formula  case  functional  remark  result
non-crystalline GeSe  reaction Ge-Se + NH3 → Ge-NH2 + H-Se of one molecule with one Ge-Se bond, one bond selected for low E_TS, r = 2.5 Å, CN(attacked Ge) = 2 Se, CN(leaving Se) = 2 Ge, θ(Ge–Se–Ge) = 93°  r2SCAN on r2SCAN+rVV10 geometries  the same calculation in r2SCAN+rVV10 missed its lab check on reaction energies; a learned potential made the glass; the attacked bond doesn't fully break  product-state energy with the free molecule plus empty glass as the zero of energy (negative = more stable) 1.34 eV
beta-gallium oxide  Li-Zr pair (Li_Ga–Zr_Ga), most stable geometry for each charge state  DFT-HSE06  not checked against measurements  ΔV_rel (q = -1, E_F = E_V) 11.0 Å³; Ω_rel for q = -1 with E_F at the conduction-band minimum 3.6 Å³; formation energy shift per percent of tensile biaxial (001) strain, q = -1, at E_F = E_V -154 meV/%; linear coefficient of E_f(ε) for uniaxial stress in the [100] direction, ε > 0 in tension, charge state -1, ε_F at the VBM -43 meV/%
zinc-blende indium phosphide  Be-Sn pair (Be_In–Sn_In), charge 0, atom: P with 1 Be at 2.30 Å, 1 Sn at 2.54 Å and 2 In at 2.60 Å, 2.3 Å from the defect  PBEsol ΔSCF on r2SCAN geometries  such values missed their lab check, which had only other elements; one k-point can split like atoms by about 0.3 eV  P 2p XPS chemical shift relative to the defect-free host 0.24 eV
6-layer WS2 multilayer stacked AbA BcB CaC AbA CaC BcB from the bottom up  stacking listed bottom to top, anions in uppercase  r2SCAN+rVV10  not checked against measurements  ΔV (electrostatic potential averaged over atomic sites, layer 5 − layer 4, counted from the bottom) 54.4 mV; areal density of electrons transferred upward from layer 4 to layer 5 -1.72 ×10¹² cm⁻²; ΔV (electrostatic potential averaged over atomic sites, layer 6 − layer 5, counted from the bottom) 46.5 mV; areal density of electrons transferred upward from layer 5 to layer 6 -1.64 ×10¹² cm⁻²
hydroxylated monoclinic HfO2(-111) surface (2.3 terminal OH/nm², 2.3 bridging OH/nm²)  C atom (bonded to 3 H and Zn) of intact adsorbed ZnMe2, coverage 0.76 × 10¹⁴ cm⁻²  r2SCAN ΔSCF on r2SCAN+rVV10 geometries  not checked against measurements  core-level C 1s binding-energy shift (relative to C bonded to 3 H and Zn in gaseous ZnMe2) -1.13 eV; initial-state part of the C 1s shift (relative to C bonded to 3 H and Zn in gaseous ZnMe2) 0.24 eV; final-state (screening) part of the C 1s shift (relative to C bonded to 3 H and Zn in gaseous ZnMe2) -1.37 eV
3C-SiC(001)-2×1 with H on all other surface sites  reaction Cl* → Cl(g) (desorption of a radical) at a surface Si atom, neighbouring Si atom carrying H, lateral cell area 1.52 nm²  rev-vdW-DF2//r2SCAN+rVV10  not checked against measurements  ΔE_des 4.45 eV
amorphous In-Ga oxide (In:Ga = 2:1)  Ga atom (bonded to 5 O; to 6 O without the defect; 1.90 Å from the defect) at an O vacancy (charge 0; the missing O was bonded to 2 In and 1 Ga; nearest metals In at 1.7 Å, Ga at 1.9 Å, In at 2.4 Å, In at 3.4 Å and In at 3.4 Å)  LAK on r2SCAN geometries  such values missed their lab check; a learned potential made the glass; it may ionize in a larger cell  ⁷¹Ga quadrupolar coupling constant C_Q -7.7 MHz
Ir(C2H4)2Cp adsorbed on Ir(100)  -  rev-vdW-DF2  -  shortest adsorbate-to-substrate C–Ir bond distance 2.17 Å; d_max(Ir-C) within the adsorbate 2.39 Å; longest C–C bond in the adsorbed species 1.51 Å
gaseous [MgBr2]2  name: magnesium dibromide dimer  G0W0@ωB97X-D3(BJ)//ωB97X-D3(BJ)  not checked against measurements  negative of the energy of occupied level 8 relative to vacuum, counted from the highest, degenerate levels grouped 23.2 eV; negative of the energy of occupied level 9 relative to vacuum, counted from the highest, degenerate levels grouped 25.0 eV
formation of PtH(CH3)2(OH)(CO)2 from Pt(CH3)2(CO)2 and H2O by gas-phase oxidative addition  -  ωB97X-D3(BJ)  the path may end in a higher isomer of the product  O–H distance in the product (broken bond) 3.66 Å; Mayer bond order of the broken O-H bond in the product 0.10; length of the newly formed Pt–O bond in the product 2.08 Å; Mayer's bond order for the new platinum-oxygen bond in the reaction product 0.63; length of the newly formed Pt–H bond in the product 1.58 Å; Mayer's bond order for the new platinum-hydrogen bond in the reaction product 0.83
α-cristobalite SiO2(101) with 4.9 single silanols per nm²  band of the rock of CH3 bonded to C (mixed with the C-C stretch of CH3 bonded to C; the 3rd highest in wavenumber of 3 such; one mode per cell) at the reacting site after the step O-H* + SiMe3(NEt2) → O-SiMe2(NEt2)* + CH4, 1.6 nm² cell  DFT-PBEsol  such values missed their lab check in r2SCAN+rVV10; the product may have lower forms  harmonic vibrational wavenumber ν̃ 1062 cm⁻¹
bare GaN(10-10)  ordered monolayer of the thiol C2H6S (R-SH → RS* + H*, R = ethyl, H* on a surface anion), 3.04 molecules per nm², 1 per cell  optB88-vdW on rev-vdW-DF2 geometries  not checked against measurements  energy change per molecule on reaction of the gas with the uncoated surface (negative if energy is released) -2.96 eV